Computed values

CaZn3O4 (Cm) by HSE06@PBE → calculated bandgap energy 3.03 eV